First-principles data

## (010) orthorhombic Y$_2$Si$_3$ surface (Cmcm)
r²SCAN results
WF: 2.62 eV

## rhombohedral Sr$_3$V$_2$O$_8$ (R-3m)
r²SCAN results
density: 4.48 g/cm³
energy relative to the most stable decomposition products: -90 meV atom⁻¹
energy of cohesion: 6.01 eV atom⁻¹

## rhombohedral Hf$_2$Ta$_4$Al$_7$ (R-3m)
r²SCAN results
ΔH$_f$: -0.39 eV atom⁻¹

## BeTe (F-43m)
the study of doping limits (r2SCAN, against HSE06's band edges) results
n-type Fermi-level pinning position below the conduction band edge: 0.63 eV
p-type doping limit above the VBM: -0.96 eV

## triclinic Cs$_9$Rb$_{10}$In(N$_3$)$_{20}$ (P1)
r2SCAN+rVV10 results
ΔH$_f$: -0.21 eV atom⁻¹

## rhombohedral Sr$_3$MoO$_6$ (R-3), H interstitial ($\mathrm{H_{i}}$)
derived from the study of a defect (r2SCAN, against HSE06's band edges), and from the study of self-trapping (r2SCAN, with the carrier's self-interaction removed) results
hole-to-proton replacement energy: -1.48 eV

## CuBS2 (I-42d), (110) surface
RPBE results
E$_{ad}$ of H using RPBE: 0.34 eV

## AgSr$_2$AsTe (#194)
r2SCAN+rVV10 results
density: 5.52 g/cm³
energy relative to the most stable decomposition products: 9 meV atom⁻¹
energy of cohesion: 3.88 eV atom⁻¹

## monoclinic Co$_4$GeAs$_3$ (Pm)
r²SCAN results
remark: the magnetic order is undecided
largest atom-resolved magnetic moment: 0.17 Bohr magnetons
volume magnetization μ$_{0M}$: 0.05 T
abs(P(E$_F$)): 49 %
energy by which FM order is favored over the best competing order: 1 meV per magnetic atom

## tetragonal K$_2$PtO$_4$ (I4/mmm)
r²SCAN results
largest atom-resolved magnetic moment: 0.47 Bohr magnetons
volume magnetization μ$_{0M}$: 0.00 T
energy by which FM order is favored over the best competing order: -1.4 meV per magnetic atom

## IrOs2O6 (Pnnm)
r²SCAN results
density: 11.60 g/cm³
energy relative to the most stable decomposition products: 6 meV atom⁻¹
energy of cohesion: 5.52 eV atom⁻¹
electronic density of states at the Fermi level N(E$_F$): 0.37 per eV per atom

## spinel CuZr$_2$S$_4$
r²SCAN results
density: 4.42 g/cm³
energy relative to the most stable decomposition products: -1 meV atom⁻¹
energy of cohesion: 5.42 eV atom⁻¹
electronic density of states at the Fermi level N(E$_F$): 0.40 per eV per atom

## (001) orthorhombic Ca$_3$HfSnO$_7$ surface (Pmc2$_1$)
r²SCAN results
γ$_{surf}$: 1.38 J m-2

## (011) monoclinic Zr$_2$Ni$_6$Rh surface (C2/m)
r²SCAN results
WF: 4.20 eV

## tetragonal TiCl$_2$F$_2$ (I4$_1$/a)
r²SCAN results
total magnetic moment per atom: 0.00 μB per atom

## SrAl2O4 (P21)
r2SCAN+rVV10 results
ΔH$_f$: -3.36 eV atom⁻¹
measured: formation enthalpy = -2340.5 kJ/mol (298 K)

## tetragonal LaSi (I4$_1$/amd)
r2SCAN+rVV10 results
ΔH$_f$: -0.78 eV atom⁻¹
measured: LaSi (Pnma): formation enthalpy = -130 kJ/mol (298 K)

## Hf2C (P-3m1), (01-11) surface
r²SCAN results
WF: 3.91 eV

## triclinic Hf$_2$Si$_2$Te$_3$S$_4$ (P-1)
r2SCAN+rVV10 results
cell volume per atom: 28.1 Å³/atom

## LaPd2Ge2 (I4/mmm)
r²SCAN results
density: 8.48 g/cm³
energy relative to the most stable decomposition products: -26 meV atom⁻¹
energy of cohesion: 4.86 eV atom⁻¹
electronic density of states at the Fermi level N(E$_F$): 0.52 per eV per atom

## monoclinic Y$_2$Bi$_2$O (C2/m)
r2SCAN+rVV10 results
bulk modulus: 57 GPa

## (001) tetragonal SrLa$_2$Sb$_2$Se$_3$ surface (P4/nmm), slab: large
BEEF-vdW, on RPBE's structures results
O adsorption energy (BEEF-vdW): 0.66 eV

## half-Heusler HfCoSb
r2SCAN+rVV10 results
total magnetic moment per atom: 0.00 μB per atom

## orthorhombic W$_3$Ni$_4$Pt$_2$ (Cmcm)
r²SCAN results
total magnetic moment per atom: 0.00 μB per atom